DFT results

HSE predicts that the (11$\bar{2}$0) BiCuSr surface in P6$_3$/mmc (9.2-Å-thick slab) has a computed lowest direct bandgap of 0.914 eV.